Y2SiSe (space group I41/amd) | GGA-PBEsol | electronic DOS in a window of about ±0.2 eV centered on the Fermi energy: 0.216 states/eV per atom | G_Hill: 48.31 GPa | VRH-averaged elastic modulus E: 119.8 GPa | C11: 195.3 GPa | C12: 20.49 GPa | C13: 20.32 GPa
Mo1 Ta2 W9(10-10) surface (space group #164), film 7.8 angstroms in thickness | r²SCAN | electronic DOS in a window of about ±0.2 eV centered on the Fermi energy: 0.715 states/eV per atom
Pt2Pd3Cu (space group P4/mmm), (110) surface, 7.8 Å film | r2SCAN+SOC | electronic DOS in a window of about ±0.2 eV centered on the Fermi energy: 1.200 states/eV per atom
Rh, (0001) film, about 13 Å thick | GGA-PBEsol | electronic DOS in a window of about ±0.2 eV centered on the Fermi energy: 1.729 states/eV per atom
Ag1 Sr8(101) surface (space group #139), film 8.4 angstroms in thickness | TASK (remark: doubtful) | electronic DOS in a window of about ±0.2 eV centered on the Fermi energy: 0.913 states/eV per atom
Ga1 Pt3, (101) slab, thickness ≈ 9 Å, Ni substituted for the outermost Pt | r²SCAN | electronic DOS in a window of about ±0.2 eV centered on the Fermi energy: 0.603 states/eV per atom | near-EF spin polarization: -39.97 % | maximum local spin moment: 0.779 Bohr magnetons
GaAlBi2 (space group R3m) | rev-vdW-DF2 | electronic DOS in a window of about ±0.2 eV centered on the Fermi energy: 0.060 states/eV per atom
Al1 C2 S1 Ti4(11-20) surface (space group #187), film 6.2 angstroms in thickness | GAM | electronic DOS in a window of about ±0.2 eV centered on the Fermi energy: 0.565 states/eV per atom
Hf1 N3 Nb1 Ti1 (space group #156) | BEEF-vdW | electronic DOS in a window of about ±0.2 eV centered on the Fermi energy: 0.394 states/eV per atom
Ag3 Al4 Zn4(100) surface (space group #2), film 14.1 angstroms in thickness | r2SCAN+SOC | electronic DOS in a window of about ±0.2 eV centered on the Fermi energy: 0.279 states/eV per atom
Au1 Ba1 Mg2 Si1 (space group #107) | rMS-RPBEl | electronic DOS in a window of about ±0.2 eV centered on the Fermi energy: 0.390 states/eV per atom
F1 Mn1 Ra1 Sb1(100) surface (space group #129), film 6.7 angstroms in thickness | r²SCAN (remark: not the ground state) | electronic DOS in a window of about ±0.2 eV centered on the Fermi energy: 0.383 states/eV per atom | near-EF spin polarization: 80.31 % | maximum local spin moment: 3.597 Bohr magnetons
AlB2-type YB2(10-11) surface (space group #191), film 15.9 angstroms in thickness | GGA-PBEsol | electronic DOS in a window of about ±0.2 eV centered on the Fermi energy: 0.324 states/eV per atom
Al1 Ta1 Ti1(10-10) surface (space group #194), film 7.9 angstroms in thickness | r2SCAN+rVV10 | electronic DOS in a window of about ±0.2 eV centered on the Fermi energy: 0.832 states/eV per atom
IrNiGe2 (space group Pmc21), (010) surface, 11.9 Å film | HSE | electronic DOS in a window of about ±0.2 eV centered on the Fermi energy: 0.227 states/eV per atom
Ba3 Mg2 Zn1 (space group #123) | r²SCAN | electronic DOS in a window of about ±0.2 eV centered on the Fermi energy: 0.826 states/eV per atom